Calculated properties

Calculations on Cd3BeTe4 in I-42m, No. 121 with r²SCAN+rVV10 yield a net magnetization of 0.00 Bohr magnetons per atom.

With r2SCAN, we obtain for K2ZnSiTe4 in C2/c, No. 15 an average volume per atom of 35.4 Å3/atom.

With r2SCAN, we obtain for Sc4CoNi2 in R-3m (remark: not an altermagnet) a current spin polarization P (maximized over direction) of 0.00 %, a largest altermagnetic band splitting of 0.00 eV and an average altermagnetic (AM) splitting of opposite-spin bands of 0.000 eV.

With HSE06, we obtain for ZnTe (zinc telluride) in P6422, No. 181 a calculated VBM–CBM gap of 1.43 eV. Measurements on ZnTe (F-43m) find a band gap of 2.28 eV (298 K).

With r2SCAN, we obtain for Y4Ni3Pb4 in R3, No. 146 a mass density of 8.46 g/cc, a formation energy with respect to competing phases of 228 meV atom⁻¹, a cohesion energy of 4.10 eV/atom and a DOS at E_F of 0.60 per eV per atom.

With r2SCAN, we obtain for Sc5S7 in P-1, No. 2 a shear modulus μ of 48 GPa and a Young's modulus E of 118 GPa.

Calculations on Na2UO4 (sodium monouranate) in Pccn, No. 56 with r²SCANh yield a calculated E_g^dir of 3.39 eV, a mass density of 5.60 g/cc and a formation energy with respect to competing phases of 36 meV atom⁻¹. In experiments on Na2UO4 (phase not stated), the density is 5.51 g/cm³.

With HSEsol, we obtain for Cd2MnTe3 in I-4m2, No. 119 a largest atomic magnetic moment of 4.47 μB and a μ_0M_s of 0.00 T.

With r2SCAN, we obtain for the Mn4Co3(001) surface in I4/mmm, No. 139 a work function of 3.93 eV.

Calculations on Zr4Co2In4Pb in P2/m with r2SCAN yield an average volume per atom of 20.6 Å3/atom.

With r2SCAN, we obtain for Fe7Ni5 in Cmmm, No. 65 a largest atomic magnetic moment of 3.02 μB, a μ_0M_s of 2.03 T, an abs(P(E_F)) of 60 % and a lowest energy among non-FM spin configurations, referenced to FM of 45 meV per magnetic atom.

With r²SCAN+rVV10, we obtain for Ge2SeS in P21/m, No. 11 a mass density of 4.76 g/cc, a formation energy with respect to competing phases of 30 meV atom⁻¹ and a cohesion energy of 3.72 eV/atom.

Calculations on CrNi3Sb4 in P-3m1, No. 164 with r2SCAN yield a mass density of 8.19 g/cc, a formation energy with respect to competing phases of 21 meV atom⁻¹, a cohesion energy of 3.66 eV/atom and a DOS at E_F of 0.45 per eV per atom.

Calculations on Ra8Bi4O17 in Cm, No. 8 with derived from DFT (r²SCAN) yield a starting DFT (r2SCAN) gap for G0W0 of 1.35 eV.

With HSE06, we obtain for InGaAsP in R3m, No. 160 a calculated E_g^dir of 1.12 eV.

With HSE06, we obtain for MgAu2SnS4 in P2, No. 3 a calculated VBM–CBM gap of 2.18 eV.

Calculations on LiLaAlGe2 in P3m1, No. 156 with the RPA on formation and cohesion (on r²SCAN's orbitals) yield an E_f (RPA) of -0.48 eV/atom.

With r2SCAN, we obtain for the (21-30) surface of FeCo3Ni3 in P63/m a surface formation energy of 2.42 J m⁻².

With r2SCAN, we obtain for the ZrPt8(301) surface in I4/mmm, No. 139 a work function of 5.24 eV.

With r²SCAN+DMFT at 600 K with J = 1.24 eV, we obtain for SrRuO4 in I41/a, No. 88 (j: 1.24, double counting: following, bands: r2scan, kelvin: 600) a minimum of the magnetic-ion character at the VBM and at the CBM (DMFT, 0 if gapless or if the gap is set by a wide band) of 43 %.

Calculations on Y2CuGe4 in P-1, No. 2 with r2SCAN yield a net magnetization of 0.00 Bohr magnetons per atom.

With HSE06, we obtain for Cr8O21 in P-1, No. 2 an average volume per atom of 14.9 Å3/atom.

Calculations on Ni3Si in P63/mmc with r2SCAN yield a mass density of 8.13 g/cc, a formation energy with respect to competing phases of 31 meV atom⁻¹, a cohesion energy of 5.06 eV/atom and a DOS at E_F of 0.49 per eV per atom. In the lab, Ni3Si (Pm-3m) shows a density of 7.91 g/cm³ (X-ray).

Calculations on orthorhombic SiP2 in Pbam with r²SCAN+rVV10 yield a shear modulus μ of 19 GPa and a Young's modulus E of 45 GPa.

Calculations on Bi5Ru2O12 in C2/m with r2SCAN (remark: with spin-orbit coupling) yield a formation energy with respect to competing phases of 34 meV atom⁻¹.

With r2SCAN, we obtain for Fe3AlC in R-3m, No. 166 a formation energy per atom of -0.03 eV/atom.

With r2SCAN, we obtain for Ga2Al4O9 in P-3c1, No. 165 an average volume per atom of 8.9 Å3/atom.

With r²SCAN+rVV10, we obtain for AgGaTeS in Cc a mass density of 5.53 g/cc, a formation energy with respect to competing phases of 27 meV atom⁻¹ and a cohesion energy of 3.38 eV/atom.

Calculations on AgBiSCl2 in Cmcm, No. 63 with r²SCAN+rVV10 yield a bulk elastic modulus of 48 GPa.

Calculations on the Rh2InSi(001) surface in Pmmn, No. 59 with r2SCAN yield a work function of 3.80 eV.

Calculations on the ZnMoN2(10-10) surface in P63mc, No. 186 with r2SCAN yield a surface formation energy of 2.60 J m⁻².

With r²SCAN+rVV10, we obtain for YV6Sn6 in P6/mmm, No. 191 a formation energy per atom of -0.30 eV/atom.